First-principles data

According to r²SCAN+rVV10, an m-ZrO2 (-111) slab in vacuum (P21/c, 6 cation layers) (bare, doped with 1 Mg for Zr and 1 O vacancy per 44 Å² cell, dopants in the outermost cation layer) (remark: this method missed its lab check) has an energy of segregation from the centre of the film (negative if favourable) of -1.708 eV per Mg.